Calculated properties

At the r2SCAN level, tetragonal LaGa2Al2 in I4/mmm (wavelength: 633, thickness: 10) shows a CIELAB chroma of 3, a flat-surface solar absorptance of 37 %, a visible light transmission (VLT) at 10 nm film thickness of 19 %, an energy width of the hyperbolic regime of 0.00 eV and a 633 nm reflectivity contrast between light polarizations of 1 points.
At the r2SCAN+rVV10 level, cubic TlBiS2 (thallium bismuth sulfide) in Fd-3m shows an electron density-of-states effective mass of 0.38 m₀, an electron effective mass in the lightest direction of 0.18 m₀, an electron effective mass in the heaviest direction of 0.18 m₀, a vertical energy gap from the conduction band edge to the next band up of 0.00 eV, a valence-band DOS effective mass of 0.37 m₀ and a smallest principal effective mass of holes of 0.19 m₀.
At the r2SCAN level, cubic K3CuO in Pm-3m shows an electron density-of-states effective mass of 0.909 m₀, an electron effective mass in the lightest direction of 0.414 m₀, an electron effective mass in the heaviest direction of 0.414 m₀, a vertical energy gap from the conduction band edge to the next band up of 2.41 eV, a valence-band DOS effective mass of 10.057 m₀ and a smallest principal effective mass of holes of 2.593 m₀.
At the r2SCAN+D4 level, monoclinic LuCuSeS in P2_1/m (spin polarisation off) shows a mean atomic volume of 21 Å³/atom.
According to r2SCAN, hexagonal NbTc2Ge in P6_3/mmc has a calculated Eg of 0.0 eV.
According to r2SCAN, cubic KInO2 in Fd-3m has a mean atomic volume of 14 Å³/atom.
At the r2SCAN level, monoclinic Cu2InCrSe4 in Pm shows a net magnetic moment μ of 0.0 μ_B/atom.
At the r2SCAN level, orthorhombic Y2GaSbO7 in Imma shows an electron density-of-states effective mass of 0.39 m₀, an electron effective mass in the lightest direction of 0.38 m₀, an electron effective mass in the heaviest direction of 0.42 m₀, a vertical energy gap from the conduction band edge to the next band up of 1.43 eV, a valence-band DOS effective mass of 2.09 m₀ and a smallest principal effective mass of holes of 0.85 m₀.
According to r2SCAN, LiPaN2 in I41/amd has a mean atomic volume of 14 Å³/atom.
According to r2SCAN+rVV10, monoclinic TlErP2Se6 in P2_1 has a hydrostatic piezoelectric coefficient dh of 2.8 pC/N, a minimum principal strain per unit electric field along the polar axis of -3.6 pC/N, a maximum shear piezoelectric coefficient of 7.7 pC/N and a max. thickness-shear k² of 0.5 %.
According to r2SCAN, RbTlO2 in R-3m has an enthalpy of formation of -1.1 eV per atom.
According to r2SCAN, Ag2CuPSe4 in Pmn21 has a net magnetic moment μ of 0.0 μ_B/atom.